First-principles data

Within r2SCAN meta-GGA, a (101)-oriented Ba2MoO5 surface (P4mm, tetragonal) is found to have a γ_surf of 0.45 J m-2.
a (314)-oriented HfN6Re2W surface (Cmcm, orthorhombic) was studied in r2SCAN meta-GGA, where its ionization potential (IP) equals 5.11 eV.
Within r2SCAN+rVV10, Ba4ZnGaN4 (Cmmm) is found to have a volume of 22.1 Å³ per atom.
Ag8Au2CaK (Pmmm, orthorhombic) was studied in r2SCAN meta-GGA, where its r2SCAN resistivity of a square wire of width 8 nm at 300 K equals 13.8 μΩ-cm.
The (100) surface of TiB2O5 (Amm2) was studied in r2SCAN meta-GGA, where its γ_surf equals 0.24 J m-2.
Within HSE06 hybrid DFT, Mg3MoO6 (R3, rhombohedral) is found to have an εs of 17.7.
Within r2SCAN+DMFT at 600 K with no U on the anions, paramagnetic, from the conductivity under 0.5 eV, Ca2LiN2Ni (Pmmm, orthorhombic) (double counting: following, bands: r2scan, kelvin: 600, wavelength: 5000) is found to have a plasma energy from the DMFT conductivity integrated up to 0.5 eV of 2.55 eV.
Within r2SCAN meta-GGA, CuAuWTe4 (P-42c) is found to have a modulus of elasticity in shear of 14 GPa and a Young's modulus E of 34 GPa.
C3Si2Ti5 MAX phase was studied in DFT (PBEsol), where its volume equals 12.1 Å³ per atom.
Br2Ti (P63/mmc, hexagonal) was studied in r2SCAN meta-GGA, where its calculated Kane energy EP of the lowest direct interband transition equals 1.15 eV and its calculated blueshift of the optical absorption onset from the electronic band gap equals 0.35 eV.
Within DFT (PBEsol), a (11-20)-oriented BHf5Si3 surface (P63/mcm, hexagonal) is found to have a γ_surf of 2.29 J m-2.
MgNiPd2O6 (Cmmm) was studied in r2SCAN+U, where its calculated density equals 6.27 g/cm³ and its energy relative to the most stable decomposition products equals 35 meV atom⁻¹.